Calculated properties

We ran r2SCAN+rVV10 with HSE06 band edges on an interstitial Pt atom in cubic AlSb (remark: a lower state may be missing; spin-orbit coupling matters here, and is left out; less sure for a partly filled d or f shell; a charge may not be stable) and found that its transition level above valence band (0/-2) is 1.47 eV and its transition level below conduction band (0/-2) is 0.29 eV.
We ran DD-r2SCAN on N on Ge's site next to Si on Ge's site in diamond-cubic Ge (Fd-3m) (in its lowest form at each charge) and found that its transition level above valence band (0/-1) is 0.24 eV, its pressure coefficient of the transition level's height above the valence band (0/-1) is -9 meV/GPa and its pressure coefficient of the transition level's depth below the conduction band (0/-1) is 57 meV/GPa.
We ran HSE on an Al-on-Ti substitution in anatase TiO2 (I4_1/amd) (spin-polarized, total moment 2 μB at charge state +1 and 1 μB at charge state 0) (remark: the same atoms are lower as another defect; the host itself traps this carrier about as well) and found that its transition level above valence band (+1/0) is 0.65 eV and its transition level below conduction band (+1/0) is 3.03 eV.
We ran HISS on an Al-on-Si substitution complexed with an O-on-N substitution in beta-Si3N4 (P6_3/m) (N site in a shell of 3 Si, mean radius 1.73 Å, charge states 0 and -1 with net moments of 0 μB and 1 μB respectively) (remark: one charge is never the lowest (negative U); this method missed its lab check) and found that its transition level above valence band (0/-1) is 5.89 eV and its transition level below conduction band (0/-1) is 0.73 eV.
When Cl on Se's site in free-standing monolayer WSe2 (2H) under 2% biaxial compression is calculated with r2SCAN+rVV10 (remark: such values missed their lab check), the transition level above valence band (+1/0) is 1.19 eV, the transition level below conduction band (+1/0) is 0.58 eV, the transition level relative to the vacuum level (+1/0) is -4.08 eV, the transition level above valence band (0/-1) is 1.63 eV, the transition level below conduction band (0/-1) is 0.13 eV and the transition level relative to the vacuum level (0/-1) is -3.63 eV.
We ran G0W0@r2SCAN + r2SCAN relaxation energies on a Si-on-Zn substitution in ordered ZnSe0.25S0.75 (P-43m) (ordered alloy) (remark: the host's gap may be too narrow; not converged with the cell's size; not checked against measurements) and found that its transition level above valence band (+2/0) is 2.33 eV.
When a F-on-O substitution complexed with an interstitial H atom in quartz (SiO2) (P3_221) (spin-polarized, total moment 1 μB at charge state -1 and 0 μB at charge state -2) is calculated with HSE (remark: it has rearranged away from the named sites; one charge is never the lowest (negative U); the pair isn't bound at some charges), the transition level above valence band (-1/-2) is 6.30 eV and the transition level below conduction band (-1/-2) is 1.52 eV.
When a B-on-Cu substitution in cuprite Cu2O is calculated with r2SCAN with HSE06 band edges (remark: spin-orbit coupling matters here, and is left out), the transition level above valence band (+2/+1) is 0.39 eV and the transition level below conduction band (+2/+1) is 1.64 eV.
When a Ga-on-Zn substitution complexed with a Zn vacancy in B4 ZnO (ground-state structure at each charge state q) is calculated with HSE (remark: not checked against measurements), the transition level above valence band (+1/0) is 0.47 eV, the pressure coefficient of the transition level's height above the valence band (+1/0) is -21 meV/GPa and the pressure coefficient of the transition level's depth below the conduction band (+1/0) is 37 meV/GPa.
When an interstitial Fe atom in WO3 (P2_1/c) is calculated with DD-RSH-CAM (remark: a lower state may be missing; a less sure level; less sure for a partly filled d or f shell; a charge may not be stable; this method missed its lab check), the transition level above valence band (+3/+2) is 3.13 eV, the transition level below conduction band (+3/+2) is 0.73 eV, the transition level above valence band (+2/+1) is 3.42 eV and the transition level below conduction band (+2/+1) is 0.44 eV.
We ran DD-r2SCAN on F on O's site next to Sc on Hf's site in HfZrO4 (Pc) (an ordered alloy, in its lowest form at each charge) (remark: its two charges lie on unlike sites or axes; not checked against measurements) and found that its transition level above valence band (-1/-2) is 6.02 eV, its pressure coefficient of the transition level's height above the valence band (-1/-2) is 19 meV/GPa and its pressure coefficient of the transition level's depth below the conduction band (-1/-2) is -6 meV/GPa.
When Mg on La's site in hexagonal La2O3 (P-3m1) is calculated with DD-RSH-CAM (remark: r2SCAN misplaces the host's 4f levels; the host's gap may be too wide; this method missed its lab check), the transition level above valence band (+2/+1) is 1.51 eV, the transition level below conduction band (+2/+1) is 4.72 eV, the transition level above valence band (+1/-1) is 2.09 eV and the transition level below conduction band (+1/-1) is 4.14 eV.
When a Ti-on-Al substitution in zinc-blende AlAs (spin-polarized, total moment 0 μB at charge state +1 and 1 μB at charge state 0) is calculated with HSE, the transition level above valence band (+1/0) is 0.65 eV and the transition level below conduction band (+1/0) is 1.44 eV.
We ran HSE on a P-on-C substitution complexed with a vanadium-on-Si substitution in 4H-SiC (ground-state structure at each charge state q) (remark: not checked against measurements) and found that its transition level above valence band (+2/+1) is 0.68 eV, its pressure coefficient of the transition level's height above the valence band (+2/+1) is 11 meV/GPa and its pressure coefficient of the transition level's depth below the conduction band (+2/+1) is -9 meV/GPa.
We ran HSE on a Se-on-O substitution in bixbyite In2O3 (spin-polarized, total moment 0 μB at charge state +6 and 1 μB at charge state +5) (remark: it has rearranged away from the named sites; one charge is never the lowest (negative U); an unsure charge correction) and found that its transition level above valence band (+6/+5) is 1.05 eV and its transition level below conduction band (+6/+5) is 1.56 eV.
When a Ca-on-Hf substitution complexed with a Ta-on-Hf substitution in monoclinic HfO2 (ground-state structure at each charge state q) is calculated with r²SCAN (remark: not checked against measurements), the transition level above valence band (-1/-2) is 4.29 eV, the pressure coefficient of the transition level's height above the valence band (-1/-2) is 21 meV/GPa and the pressure coefficient of the transition level's depth below the conduction band (-1/-2) is -15 meV/GPa.
We ran HSE on a Re-on-As substitution in monoclinic As2Se3 (occupying 4e with 3 Se neighbours at an average 2.43 Å) (remark: a lower state may be missing; spin-orbit coupling matters here, and is left out; less sure for a partly filled d or f shell) and found that its transition level above valence band (+1/0) is 0.76 eV, its transition level below conduction band (+1/0) is 1.28 eV, its transition level above valence band (0/-1) is 1.31 eV and its transition level below conduction band (0/-1) is 0.73 eV.
When a Pd-on-Al substitution in MgAl2O4 spinel (Fd-3m) is calculated with r2SCAN with HSE06 band edges (remark: less sure for a partly filled d or f shell; an unsure finite-size correction; the host's gap may be too narrow), the transition level above valence band (-2/-3) is 6.42 eV and the transition level below conduction band (-2/-3) is 0.76 eV.
We ran HSE on a Mg-on-Ge substitution in alpha-quartz GeO2 (ground-state structure at each charge state q) (remark: a doubtful state; not checked against measurements) and found that its transition level above valence band (0/-1) is 2.31 eV, its pressure coefficient of the transition level's height above the valence band (0/-1) is 108 meV/GPa and its pressure coefficient of the transition level's depth below the conduction band (0/-1) is -52 meV/GPa.
We ran G0W0@r2SCAN + r2SCAN+rVV10 relaxation energies on As on Ga's site in GaAlSb2 (P-4m2) (an ordered alloy) (remark: spin-orbit coupling matters here, and is left out; not converged with the cell's size; not checked against measurements) and found that its transition level above valence band (+1/0) is 0.56 eV.
We ran HISS on a C-on-O substitution complexed with an interstitial H atom in beta-Ga2O3 (C2/m) (oxygen site having 3 gallium neighbours, mean distance 1.91 Å, excess of spin-up over spin-down worth 0 μB at charge +3 and 1 μB at charge +2, charge +3 relaxed to a metastable form) (remark: it has rearranged away from the named sites; one charge is never the lowest (negative U); this method missed its lab check) and found that its transition level above valence band (+3/+2) is 2.57 eV and its transition level below conduction band (+3/+2) is 2.82 eV.
We ran r²SCAN on Ti_i in a-SiCN:H ([H] = 21 at.%) (ground-state site in each structural model, averaged over models) (remark: not checked against measurements; the glass is a bond-switching model; the guest binds to a flaw of the glass in some cells; inside a band) and found that its transition level above valence band (+4/+2) is -0.66 eV.
When Co on Hf's site in 1T-HfS2 (P-3m1) is calculated with r2SCAN+rVV10 with HSE06 band edges (remark: less sure for a partly filled d or f shell; this method missed its lab check), the transition level above valence band (0/-1) is 0.34 eV and the transition level below conduction band (0/-1) is 1.52 eV.
When Ni adatom on a freestanding 1T-phase PtS2 monolayer is calculated with dielectric-dependent range-separated hybrid r2SCAN (remark: at one charge the adatom has sunk in, nearly as a split interstitial; the same atoms are lower as another defect; such values missed their lab check), the transition level above valence band (0/-1) is 2.26 eV, the transition level below conduction band (0/-1) is 0.90 eV and the transition level relative to the vacuum level (0/-1) is -5.00 eV.
We ran HSE on a Nb-on-Ga substitution in CuAu-I Ga0.5Al0.5As (ordered alloy) (remark: less sure for a partly filled d or f shell) and found that its transition level above valence band (+1/0) is 0.50 eV and its transition level below conduction band (+1/0) is 1.34 eV.
We ran DD-RSH-CAM on a Li-on-Al substitution in ordered In0.75Al0.25As (P-43m) (ordered alloy) (remark: spin-orbit coupling matters here, and is left out; not converged with the cell's size) and found that its transition level above valence band (-1/-2) is 0.21 eV and its transition level below conduction band (-1/-2) is 0.94 eV.
When a F-on-O substitution complexed with a P-on-Si substitution in HfSiO4 (I4_1/amd) (ground-state structure at each charge state q) is calculated with HSE (remark: not checked against measurements), the transition level above valence band (0/-4) is 6.25 eV, the pressure coefficient of the transition level's height above the valence band (0/-4) is 24 meV/GPa and the pressure coefficient of the transition level's depth below the conduction band (0/-4) is 0 meV/GPa.
We ran r²SCAN on a B-on-Al substitution complexed with a N vacancy in wurtzite AlN (P6_3mc) (total magnetization (μB): 1 for q = -2, 0 for q = -3, metastable minimum for q = -2) (remark: it has rearranged away from the named sites; one charge is never the lowest (negative U); the same atoms are lower as another defect; this method missed its lab check) and found that its transition level above valence band (-2/-3) is 4.47 eV and its transition level below conduction band (-2/-3) is 0.44 eV.
When Pd on Zr's site in monoclinic ZrO2 (P21/c) (net spin 0 μB at charge -2 and 1 μB at charge -3) is calculated with HISS (remark: this method missed its lab check), the transition level above valence band (-2/-3) is 4.77 eV and the transition level below conduction band (-2/-3) is 1.37 eV.
We ran DD-RSH-CAM on an interstitial Pd atom in zinc-blende CdS (F-43m) (remark: a lower state may be missing; less sure for a partly filled d or f shell; a charge may not be stable; this method missed its lab check) and found that its transition level above valence band (+2/+1) is 0.19 eV and its transition level below conduction band (+2/+1) is 2.49 eV.
When Cl on O's site in cubic Y2O3 (Ia-3) (net spin 1 μB at charge 0 and 2 μB at charge -1) is calculated with HISS (remark: this method missed its lab check), the transition level above valence band (0/-1) is 5.86 eV and the transition level below conduction band (0/-1) is 0.56 eV.
When substitutional P on the Cl site in freestanding BiOCl monolayer is calculated with dielectric-dependent range-separated hybrid r2SCAN (remark: depends on the cell's size; the same atoms are lower as another defect; one charge is never the lowest in HSE06 (negative U); such values missed their lab check), the transition level above valence band (+1/0) is 2.54 eV, the transition level below conduction band (+1/0) is 2.39 eV and the transition level relative to the vacuum level (+1/0) is -6.26 eV.